Simulation summary

With r²SCAN+SOC, we obtain for Ti2Sn (001) [I4/mmm] (thickness t = 18.0 Å) a surface energy per unit area of 2.75 J/m2.